Compound, Case, Method, Remark, Result
T-phase (P42/nmc) ZrO2 (001) film with 8 layers of metal ions and vacuum on both sides, "indexed on a 3.6 × 3.6 × 5.2 Å cell, with 2 × (O replaced by 2 F) on each face per 26 Å² cell", r2SCAN+rVV10, "not checked against measurements; the film left that phase as it relaxed, and what it became depends on the search", "mean cation Bader charge in cation layer 1 (counted from the surface, mean of both faces) 2.80 e; mean cation Bader charge in cation layer 2 (counted from the surface, mean of both faces) 2.69 e; mean cation Bader charge in cation layer 3 (counted from the surface, mean of both faces) 2.69 e; mean cation Bader charge in cation layer 4 (counted from the surface, mean of both faces) 2.69 e"
vacuum-separated Hf0.5Zr0.5O2 (-111) slab containing 5 cation layers and constructed from the monoclinic structure (space group P21/c), "Hf and Zr in alternate planes, with 2 H2O taken up on each face per 44 Å² cell", r2SCAN+rVV10, not checked against measurements; sensitive to the arrangement of H, mean cation Bader charge in cation layer 1 (counted from the face with the higher vacuum level) 2.66 e; mean cation Bader charge in cation layer 2 (counted from the face with the higher vacuum level) 2.67 e; mean cation Bader charge in cation layer 3 (counted from the face with the higher vacuum level) 2.67 e; mean cation Bader charge in cation layer 4 (counted from the face with the higher vacuum level) 2.67 e; mean cation Bader charge in cation layer 5 (counted from the face with the higher vacuum level) 2.66 e
T-phase (P42/nmc) HfO2 (101) film with 5 layers of metal ions and vacuum on both sides, "indexed on a 3.6 × 3.6 × 5.2 Å cell, with 2 H2O taken up on each face per 45 Å² cell", r2SCAN+rVV10, not checked against measurements; it may have no barrier to the lower form; only metastable, "mean cation Bader charge in cation layer 1 (counted from the surface, mean of both faces) 2.66 e; mean cation Bader charge in cation layer 2 (counted from the surface, mean of both faces) 2.67 e; mean cation Bader charge in cation layer 3 (counted from the surface, mean of both faces) 2.67 e"